First-principles data

Task: estimate the DFT (PBEsol) result for Pd2In3 in P-3m1, #164 (uniaxial ε_[0001] = +2.4%, ε⊥ = 0) (remark: doubtful: the k-mesh, or the interpolation on it, may be too coarse; without LO-TO splitting).
Answer: highest zone-center phonon frequency 171 cm-1